Task: estimate the r2SCAN+U result for Fe4 La3 O12 Y1 (Pm).
Answer: mean on-site interatomic force constant (IFC) for La 188 N/m, mean on-site interatomic force constant (IFC) for Y 175 N/m, mean on-site interatomic force constant (IFC) for Fe 246 N/m and mean on-site interatomic force constant (IFC) for O 160 N/m

Q: What does DFT (r2SCAN) give for CaZr(AsO4)2 (I-4m2)?
A: The mean on-site interatomic force constant (IFC) for Ca is 188 N/m, the mean on-site interatomic force constant (IFC) for Zr is 287 N/m, the mean on-site interatomic force constant (IFC) for As is 790 N/m and the mean on-site interatomic force constant (IFC) for O is 272 N/m.

Q: What does DFT (r2SCAN) give for Ga3 K1 (I-4m2)?
A: The mean on-site interatomic force constant (IFC) for K is 24 N/m and the mean on-site interatomic force constant (IFC) for Ga is 99 N/m.

Q: What does r2SCAN+rVV10 give for Pt1 S4 Sn1 (P2/m)?
A: The mean on-site interatomic force constant (IFC) for Pt is 350 N/m, the mean on-site interatomic force constant (IFC) for Sn is 196 N/m and the mean on-site interatomic force constant (IFC) for S is 155 N/m.

Q: What does DFT (r2SCAN) give for Mg6ZrS8 (Fm-3m)?
A: The mean on-site interatomic force constant (IFC) for Mg is 72 N/m, the mean on-site interatomic force constant (IFC) for Zr is 180 N/m and the mean on-site interatomic force constant (IFC) for S is 112 N/m.

Task: estimate the r2SCAN+rVV10 result for K1 Na1 Se1 (Pnma).
Answer: mean on-site interatomic force constant (IFC) for K 31 N/m, mean on-site interatomic force constant (IFC) for Na 39 N/m and mean on-site interatomic force constant (IFC) for Se 56 N/m

Q: What does r2SCAN+rVV10 give for vacancy-ordered double perovskite Cs2TeBr6 (Fm-3m)?
A: The mean on-site interatomic force constant (IFC) for Cs is 20 N/m, the mean on-site interatomic force constant (IFC) for Te is 180 N/m and the mean on-site interatomic force constant (IFC) for Br is 48 N/m.

Q: What does r2SCAN+rVV10 give for S2 Zr1 (R-3m)?
A: The mean on-site interatomic force constant (IFC) for Zr is 173 N/m and the mean on-site interatomic force constant (IFC) for S is 127 N/m.

Q: What does DFT (r2SCAN) give for Br1 F4 K1 (I4/mcm)?
A: The mean on-site interatomic force constant (IFC) for K is 41 N/m, the mean on-site interatomic force constant (IFC) for Br is 367 N/m and the mean on-site interatomic force constant (IFC) for F is 91 N/m.

Q: What does DFT (r2SCAN) give for Cu2 S2 Si1 Te2 Zn1 (C2)?
A: The mean on-site interatomic force constant (IFC) for Cu is 65 N/m, the mean on-site interatomic force constant (IFC) for Zn is 84 N/m, the mean on-site interatomic force constant (IFC) for Si is 213 N/m, the mean on-site interatomic force constant (IFC) for Te is 142 N/m and the mean on-site interatomic force constant (IFC) for S is 151 N/m.

Task: estimate the DFT (r2SCAN) result for Eu1 Li1 O2 (Pnma).
Answer: mean on-site interatomic force constant (IFC) for Li 75 N/m, mean on-site interatomic force constant (IFC) for Eu 209 N/m and mean on-site interatomic force constant (IFC) for O 118 N/m

Q: What does DFT (r2SCAN) give for LaScTeO6 (P-31c)?
A: The mean on-site interatomic force constant (IFC) for La is 145 N/m, the mean on-site interatomic force constant (IFC) for Sc is 274 N/m, the mean on-site interatomic force constant (IFC) for Te is 747 N/m and the mean on-site interatomic force constant (IFC) for O is 210 N/m.